| formula | symmetry | system | functional | result |
|---|---|---|---|---|
| NbTi5ZrN7 | Cm, monoclinic | oxygen substituting for nitrogen (ON) (site 1 of 7), site fraction 1/21 | r2SCAN | unit-cell parameter a 10.13 angstrom; unit cell dimension b 3.055 angstrom; unit-cell parameter c 9.161 angstrom; average distance from the impurity site to the 6 nearest atoms 2.238 angstrom; ΔV_atom/V_atom 0.166 % |
| silver astatide (AgAt) | F-43m, cubic | - | r2SCAN | unit-cell parameter a 6.762 angstrom; D_calc 6.828 g/cm3; mean NN distance 2.928 angstrom; smallest interatomic separation 2.928 angstrom |
| Mo3VSe7Te | P3m1 | - | rVV10 | unit-cell parameter a 3.392 angstrom; unit-cell parameter c 26.29 angstrom |
| Ga3InSb4 | Pm, monoclinic | - | r2SCAN | unit-cell parameter a 7.252 angstrom; unit cell dimension b 4.394 angstrom; unit-cell parameter c 7.628 angstrom |
| cinnabar CdTe | P3121 | Cl substituting for Te, 1 in 12 | PBEsol | unit-cell parameter a 4.482 angstrom; unit-cell parameter c 10.36 angstrom; average distance from the impurity site to the 4 nearest atoms 2.860 angstrom; ΔV_atom/V_atom -0.218 % |
| CaCu2Ga3 | P6/mmm | - | r2SCAN | unit-cell parameter a 5.325 angstrom; unit-cell parameter c 4.043 angstrom |
| Y8Ge5Te | I-4, tetragonal | antimony substituting for germanium (SbGe) (site 1 of 2), site fraction 1/10 | r2SCAN | unit-cell parameter a 8.980 angstrom; unit-cell parameter c 8.835 angstrom; average distance from the impurity site to the 8 nearest atoms 3.145 angstrom; ΔV_atom/V_atom 1.082 % |
| Al8Mo2W | C2/m, monoclinic | gallium substituting for aluminum (GaAl) (next to 8 Al, 3 Mo and 1 W), site fraction 1/24 | r2SCAN | unit-cell parameter a 9.149 angstrom; unit cell dimension b 3.637 angstrom; unit-cell parameter c 10.03 angstrom; average distance from the impurity site to the 12 nearest atoms 2.764 angstrom; ΔV_atom/V_atom -0.043 % |
| NbTaP2 | C2, monoclinic | hafnium substituting for tantalum (HfTa) (site 2 of 2), site fraction 1/9 | r2SCAN | unit-cell parameter a 4.719 angstrom; unit cell dimension b 11.47 angstrom; unit-cell parameter c 7.462 angstrom; average distance from the impurity site to the 6 nearest atoms 2.576 angstrom; ΔV_atom/V_atom 0.581 % |
| Ge7Si4C | Cm, monoclinic | - | r2SCAN | unit-cell parameter a 14.25 angstrom; unit cell dimension b 3.814 angstrom; unit-cell parameter c 9.134 angstrom |
| Sn2S3Te | P3m1 | - | r2SCAN+D3(BJ) | unit-cell parameter a 3.755 angstrom; unit-cell parameter c 12.38 angstrom |
| InAl2As3 | Cc | Ga substituting for In, 1 in 8 | r2SCAN | unit-cell parameter a 7.092 angstrom; unit cell dimension b 12.31 angstrom; unit-cell parameter c 7.090 angstrom; average distance from the impurity site to the 4 nearest atoms 2.484 angstrom; ΔV_atom/V_atom -0.876 % |
| Zn4O3S | I-42m, tetragonal | chlorine substituting for sulfur (ClS), site fraction 1/4 | r2SCAN | unit-cell parameter a 4.812 angstrom; unit-cell parameter c 9.423 angstrom; average distance from the impurity site to the 4 nearest atoms 2.433 angstrom; ΔV_atom/V_atom 1.216 % |
| Hf2TiIrO8 | - | (010) film, about 10 Å thick ({110} on the underlying tetragonal axes) | PBEsol | unit-cell parameter a 6.154 angstrom; unit cell dimension b 6.643 angstrom; mean NN distance 1.943 angstrom; thickness d from the bottommost to the topmost atom 9.396 angstrom |
| Zn2La3 | I4/mmm, tetragonal | hafnium substituting for lanthanum (HfLa) (13-fold site), site fraction 1/15 | PBEsol | unit-cell parameter a 3.701 angstrom; unit-cell parameter c 18.94 angstrom; average distance from the impurity site to the 13 nearest atoms 3.368 angstrom; ΔV_atom/V_atom -2.724 % |
| Ba4OBr6 | P63mc, hexagonal | strontium substituting for barium (SrBa) (10-fold site), site fraction 1/16 | HSE06 | unit-cell parameter a 10.38 angstrom; unit-cell parameter c 7.974 angstrom; avg. dopant–NN distance 2.391 angstrom; ΔV_atom/V_atom -0.622 % |